When La$_{3}$Ni$_{2}$Ga$_{7}$ intermetallic (R$\bar{3}$m) is calculated with r2SCAN meta-GGA, the average interband ε₂ between 800 and 2500 nm is 35. When Na$_{15}$Sn$_{4}$ intermetallic (I$\bar{4}$3d) is calculated with r2SCAN meta-GGA, the reflectance (λ = 450 nm) is 46 %, the reflectance (λ = 550 nm) is 52 %, the reflectance (λ = 633 nm) is 49 % and the reflectance (λ = 650 nm) is 49 %.